CoIn2Sn (Cmcm) / DFT-r2SCAN / Co-projected spin moment magnitude from a calculation with spin-orbit coupling 0.73 μ_B / net spin magnetisation including spin-orbit coupling 0.58 μB per formula unit